Task: estimate the r2SCAN+rVV10 result for a short-circuited Pt(001)/BaTiO$_{3}$(001)/Pt(001) capacitor with a tetragonal P4mm film (17 cation planes thick, ending in TiO2, at -3% biaxial strain, fcc Pt strained to fit the film, abrupt single-domain model, planes counted from the interface that the polarization points away from) (remark: not checked against measurements).
Answer: layer-projected DOS at the Fermi energy, cation layer 13 0.00097 per eV per cation, layer-projected DOS at the Fermi energy, cation layer 14 0.00016 per eV per cation, layer-projected DOS at the Fermi energy, cation layer 15 0.021 per eV per cation, layer-projected DOS at the Fermi energy, cation layer 16 0.017 per eV per cation and layer-projected DOS at the Fermi energy, cation layer 17 0.17 per eV per cation

Q: What does r2SCAN+rVV10 give for a shorted capacitor of tetragonal (P4mm) PbTiO3 (001) between RuO2-ended SrRuO3(001) electrodes (17 cation planes thick, ending in PbO, cubic perovskite SrRuO3 strained to fit the film, abrupt single-domain model, with Ba in place of all the outermost cations at its top interface, polarized toward the top interface, planes counted from the interface that the polarization points away from) (remark: not checked against measurements)?
A: The layer-projected DOS at the Fermi energy, cation layer 13 is 0.00018 per eV per cation, the layer-projected DOS at the Fermi energy, cation layer 14 is 0.019 per eV per cation, the layer-projected DOS at the Fermi energy, cation layer 15 is 0.0019 per eV per cation, the layer-projected DOS at the Fermi energy, cation layer 16 is 0.13 per eV per cation and the layer-projected DOS at the Fermi energy, cation layer 17 is 0.029 per eV per cation.

Task: estimate the r2SCAN+rVV10 result for a shorted capacitor of tetragonal (P4mm) BaTiO3 (001) between Al(001) electrodes (16 cation planes thick, ending in TiO2 below and BaO above, fcc Al strained to fit the film, abrupt single-domain model, polarized toward the top interface, polarity named as it started, planes counted from the interface that the polarization points away from) (remark: not checked against measurements; the film lost most of its polarization as it relaxed; an electrode reconstructed).
Answer: layer-projected DOS at the Fermi energy, cation layer 13 0.67 per eV per cation, layer-projected DOS at the Fermi energy, cation layer 14 0.0079 per eV per cation, layer-projected DOS at the Fermi energy, cation layer 15 0.63 per eV per cation and layer-projected DOS at the Fermi energy, cation layer 16 0.018 per eV per cation

Q: What does r2SCAN+rVV10 give for a P4mm BaTiO$_{3}$(001) ferroelectric capacitor with SrO-terminated SrRuO$_{3}$(001) top and bottom electrodes in short circuit (17 cation planes thick, ending in TiO2, cubic perovskite SrRuO3 strained to fit the film, abrupt single-domain model, with Zr in place of all the outermost cations at its top interface, polarized toward the top interface, planes counted from the interface that the polarization points away from) (remark: not checked against measurements)?
A: The layer-projected DOS at the Fermi energy, cation layer 13 is 3.4e-05 per eV per cation, the layer-projected DOS at the Fermi energy, cation layer 14 is 6.6e-06 per eV per cation, the layer-projected DOS at the Fermi energy, cation layer 15 is 0.00064 per eV per cation, the layer-projected DOS at the Fermi energy, cation layer 16 is 0.00055 per eV per cation and the layer-projected DOS at the Fermi energy, cation layer 17 is 0.014 per eV per cation.

Q: What does r2SCAN+rVV10 give for t-BaTiO$_{3}$(001) (space group P4mm) between VN(001) electrodes in short circuit (17 cation planes thick, ending in BaO, rock-salt VN strained to fit the film, abrupt single-domain model, planes counted from the interface that the polarization points away from) (remark: not checked against measurements)?
A: The layer-projected DOS at the Fermi energy, cation layer 13 is 0.0012 per eV per cation, the layer-projected DOS at the Fermi energy, cation layer 14 is 0.099 per eV per cation, the layer-projected DOS at the Fermi energy, cation layer 15 is 0.0012 per eV per cation, the layer-projected DOS at the Fermi energy, cation layer 16 is 0.087 per eV per cation and the layer-projected DOS at the Fermi energy, cation layer 17 is 0.024 per eV per cation.

Task: estimate the r2SCAN+rVV10 result for FE PbTiO$_{3}$ (tetragonal, P4mm, (001) orientation) between the Rh-terminated faces of two RhAl(001) electrodes shorted together (16 cation planes thick, ending in TiO2 below and PbO above, CsCl-type RhAl strained to fit the film, abrupt single-domain model, polarized toward the top interface, planes counted from the interface that the polarization points away from) (remark: not checked against measurements; the electrode is strained by up to 7.8%).
Answer: layer-projected DOS at the Fermi energy, cation layer 13 0.00081 per eV per cation, layer-projected DOS at the Fermi energy, cation layer 14 0.0043 per eV per cation, layer-projected DOS at the Fermi energy, cation layer 15 0.027 per eV per cation and layer-projected DOS at the Fermi energy, cation layer 16 0.13 per eV per cation

Q: What does r2SCAN+rVV10 give for FE BaTiO$_{3}$ (tetragonal, P4mm, (001) orientation) between the Ir-terminated faces of two IrAl(001) electrodes shorted together (thickness 17 cation planes, terminated by TiO$_{2}$, IrAl in the CsCl structure strained to match the ferroelectric, abrupt junctions, single-domain state, plane 1 at the interface that P points away from) (remark: not checked against measurements; the electrode is strained by up to 6.2%)?
A: The layer-projected DOS at the Fermi energy, cation layer 13 is 0.13 per eV per cation, the layer-projected DOS at the Fermi energy, cation layer 14 is 0.0027 per eV per cation, the layer-projected DOS at the Fermi energy, cation layer 15 is 0.26 per eV per cation, the layer-projected DOS at the Fermi energy, cation layer 16 is 0.0072 per eV per cation and the layer-projected DOS at the Fermi energy, cation layer 17 is 0.47 per eV per cation.

Task: estimate the r2SCAN+rVV10 result for a short-circuited Al(001)/KNbO$_{3}$(001)/Al(001) capacitor with a tetragonal P4mm film (17 cation planes thick, ending in KO, fcc Al strained to fit the film, abrupt single-domain model, planes counted from the interface that the polarization points away from) (remark: not checked against measurements; an electrode reconstructed).
Answer: layer-projected DOS at the Fermi energy, cation layer 13 0.010 per eV per cation, layer-projected DOS at the Fermi energy, cation layer 14 0.69 per eV per cation, layer-projected DOS at the Fermi energy, cation layer 15 0.0084 per eV per cation, layer-projected DOS at the Fermi energy, cation layer 16 0.57 per eV per cation and layer-projected DOS at the Fermi energy, cation layer 17 0.013 per eV per cation

Q: What does r2SCAN+rVV10 give for a P4mm BaTiO$_{3}$(001) ferroelectric capacitor with VO$_{2}$-terminated SrVO$_{3}$(001) top and bottom electrodes in short circuit (17 cation planes thick, ending in BaO, cubic perovskite SrVO3 strained to fit the film, abrupt single-domain model, planes counted from the interface that the polarization points away from) (remark: not checked against measurements)?
A: The layer-projected DOS at the Fermi energy, cation layer 13 is 0.00025 per eV per cation, the layer-projected DOS at the Fermi energy, cation layer 14 is 0.042 per eV per cation, the layer-projected DOS at the Fermi energy, cation layer 15 is 0.0015 per eV per cation, the layer-projected DOS at the Fermi energy, cation layer 16 is 0.22 per eV per cation and the layer-projected DOS at the Fermi energy, cation layer 17 is 0.010 per eV per cation.

Q: What does r2SCAN+rVV10 give for a P4mm PbZr$_{0.5}$Ti$_{0.5}$O$_{3}$(001) ferroelectric capacitor with SrO-terminated SrMoO$_{3}$(001) top and bottom electrodes in short circuit (17 cation planes thick, ending in (Zr,Ti)O2, ordered alloy, cubic perovskite SrMoO3 strained to fit the film, abrupt single-domain model, planes counted from the interface that the polarization points away from) (remark: not checked against measurements)?
A: The layer-projected DOS at the Fermi energy, cation layer 13 is 0.11 per eV per cation, the layer-projected DOS at the Fermi energy, cation layer 14 is 0.016 per eV per cation, the layer-projected DOS at the Fermi energy, cation layer 15 is 0.49 per eV per cation, the layer-projected DOS at the Fermi energy, cation layer 16 is 0.019 per eV per cation and the layer-projected DOS at the Fermi energy, cation layer 17 is 0.45 per eV per cation.

Q: What does r2SCAN+rVV10 give for a short-circuited Pt(001)/PbTiO$_{3}$(001)/Pt(001) capacitor with a tetragonal P4mm film (17 cation planes thick, ending in TiO2, fcc Pt strained to fit the film, abrupt single-domain model, planes counted from the interface that the polarization points away from) (remark: not checked against measurements)?
A: The layer-projected DOS at the Fermi energy, cation layer 13 is 0.00093 per eV per cation, the layer-projected DOS at the Fermi energy, cation layer 14 is 0.00074 per eV per cation, the layer-projected DOS at the Fermi energy, cation layer 15 is 0.024 per eV per cation, the layer-projected DOS at the Fermi energy, cation layer 16 is 0.045 per eV per cation and the layer-projected DOS at the Fermi energy, cation layer 17 is 0.26 per eV per cation.

Q: What does r2SCAN+rVV10 give for FE KNbO$_{3}$ (tetragonal, P4mm, (001) orientation) between the Ru-terminated faces of two RuAl(001) electrodes shorted together (thickness 17 cation planes, terminated by KO, RuAl in the CsCl structure strained to match the ferroelectric, abrupt junctions, single-domain state, plane 1 at the interface that P points away from) (remark: not checked against measurements; the electrode is strained by up to 5.8%)?
A: The layer-projected DOS at the Fermi energy, cation layer 13 is 0.00089 per eV per cation, the layer-projected DOS at the Fermi energy, cation layer 14 is 0.082 per eV per cation, the layer-projected DOS at the Fermi energy, cation layer 15 is 0.0029 per eV per cation, the layer-projected DOS at the Fermi energy, cation layer 16 is 0.32 per eV per cation and the layer-projected DOS at the Fermi energy, cation layer 17 is 0.032 per eV per cation.

Q: What does r2SCAN+rVV10 give for a short-circuited Pd(001)/BaTiO$_{3}$(001)/Pd(001) capacitor with a tetragonal P4mm film (16 cation planes thick, ending in TiO2 below and BaO above, fcc Pd strained to fit the film, abrupt single-domain model, polarized toward the top interface, planes counted from the interface that the polarization points away from) (remark: not checked against measurements)?
A: The layer-projected DOS at the Fermi energy, cation layer 13 is 0.00046 per eV per cation, the layer-projected DOS at the Fermi energy, cation layer 14 is 0.00011 per eV per cation, the layer-projected DOS at the Fermi energy, cation layer 15 is 0.010 per eV per cation and the layer-projected DOS at the Fermi energy, cation layer 16 is 0.018 per eV per cation.

Q: What does r2SCAN+rVV10 give for FE BaTiO$_{3}$ (tetragonal, P4mm, (001) orientation) between the Rh-terminated faces of two RhAl(001) electrodes shorted together (thickness 17 cation planes, terminated by TiO$_{2}$, RhAl in the CsCl structure strained to match the ferroelectric, abrupt junctions, single-domain state, plane 1 at the interface that P points away from) (remark: not checked against measurements; the electrode is strained by up to 5.7%)?
A: The layer-projected DOS at the Fermi energy, cation layer 13 is 0.15 per eV per cation, the layer-projected DOS at the Fermi energy, cation layer 14 is 0.0027 per eV per cation, the layer-projected DOS at the Fermi energy, cation layer 15 is 0.24 per eV per cation, the layer-projected DOS at the Fermi energy, cation layer 16 is 0.0075 per eV per cation and the layer-projected DOS at the Fermi energy, cation layer 17 is 0.36 per eV per cation.

Q: What does r2SCAN+rVV10 give for FE PbTiO$_{3}$ (tetragonal, P4mm, (001) orientation) between the Ru-terminated faces of two RuAl(001) electrodes shorted together (thickness 17 cation planes, terminated by PbO, RuAl in the CsCl structure strained to match the ferroelectric, abrupt junctions, single-domain state, plane 1 at the interface that P points away from) (remark: not checked against measurements; the electrode is strained by up to 8.0%)?
A: The layer-projected DOS at the Fermi energy, cation layer 13 is 0.00013 per eV per cation, the layer-projected DOS at the Fermi energy, cation layer 14 is 0.0013 per eV per cation, the layer-projected DOS at the Fermi energy, cation layer 15 is 0.0074 per eV per cation, the layer-projected DOS at the Fermi energy, cation layer 16 is 0.030 per eV per cation and the layer-projected DOS at the Fermi energy, cation layer 17 is 0.23 per eV per cation.

Task: estimate the r2SCAN+rVV10 result for a short-circuited Rh(001)/PbTiO$_{3}$(001)/Rh(001) capacitor with a tetragonal P4mm film (17 cation planes thick, ending in PbO, fcc Rh strained to fit the film, abrupt single-domain model, planes counted from the interface that the polarization points away from) (remark: not checked against measurements).
Answer: layer-projected DOS at the Fermi energy, cation layer 13 6.5e-05 per eV per cation, layer-projected DOS at the Fermi energy, cation layer 14 0.0012 per eV per cation, layer-projected DOS at the Fermi energy, cation layer 15 0.0029 per eV per cation, layer-projected DOS at the Fermi energy, cation layer 16 0.021 per eV per cation and layer-projected DOS at the Fermi energy, cation layer 17 0.11 per eV per cation

Q: What does r2SCAN+rVV10 give for a shorted capacitor of tetragonal (P4mm) PbTiO3 (001) between Ir-ended IrAl(001) electrodes (16 cation planes thick, ending in TiO2 below and PbO above, CsCl-type IrAl strained to fit the film, abrupt single-domain model, polarized away from the top interface, planes counted from the interface that the polarization points away from) (remark: not checked against measurements; the electrode is strained by up to 8.3%)?
A: The layer-projected DOS at the Fermi energy, cation layer 13 is 0.0026 per eV per cation, the layer-projected DOS at the Fermi energy, cation layer 14 is 0.23 per eV per cation, the layer-projected DOS at the Fermi energy, cation layer 15 is 0.037 per eV per cation and the layer-projected DOS at the Fermi energy, cation layer 16 is 0.28 per eV per cation.

Task: estimate the r2SCAN+rVV10 result for a short-circuited Ag(001)/PbZr$_{0.5}$Ti$_{0.5}$O$_{3}$(001)/Ag(001) capacitor with a tetragonal P4mm film (17 cation planes thick, ending in (Zr,Ti)O2, ordered alloy, fcc Ag strained to fit the film, abrupt single-domain model, planes counted from the interface that the polarization points away from) (remark: not checked against measurements).
Answer: layer-projected DOS at the Fermi energy, cation layer 13 6.7e-05 per eV per cation, layer-projected DOS at the Fermi energy, cation layer 14 4.2e-05 per eV per cation, layer-projected DOS at the Fermi energy, cation layer 15 0.0028 per eV per cation, layer-projected DOS at the Fermi energy, cation layer 16 0.0083 per eV per cation and layer-projected DOS at the Fermi energy, cation layer 17 0.18 per eV per cation

Q: What does r2SCAN+rVV10 give for t-PbTiO$_{3}$(001) (space group P4mm) between TiN(001) electrodes in short circuit (16 cation planes thick, ending in TiO2 below and PbO above, rock-salt TiN strained to fit the film, abrupt single-domain model, polarized away from the top interface, planes counted from the interface that the polarization points away from) (remark: not checked against measurements; the electrode is strained by up to 8.1%)?
A: The layer-projected DOS at the Fermi energy, cation layer 13 is 0.0063 per eV per cation, the layer-projected DOS at the Fermi energy, cation layer 14 is 0.62 per eV per cation, the layer-projected DOS at the Fermi energy, cation layer 15 is 0.0048 per eV per cation and the layer-projected DOS at the Fermi energy, cation layer 16 is 0.084 per eV per cation.

Q: What does r2SCAN+rVV10 give for FE PbTiO$_{3}$ (tetragonal, P4mm, (001) orientation) between the Co-terminated faces of two CoAl(001) electrodes shorted together (thickness 17 cation planes, terminated by TiO$_{2}$, CoAl in the CsCl structure strained to match the ferroelectric, abrupt junctions, single-domain state, plane 1 at the interface that P points away from) (remark: not checked against measurements)?
A: The layer-projected DOS at the Fermi energy, cation layer 13 is 0.054 per eV per cation, the layer-projected DOS at the Fermi energy, cation layer 14 is 0.0025 per eV per cation, the layer-projected DOS at the Fermi energy, cation layer 15 is 0.29 per eV per cation, the layer-projected DOS at the Fermi energy, cation layer 16 is 0.0068 per eV per cation and the layer-projected DOS at the Fermi energy, cation layer 17 is 0.20 per eV per cation.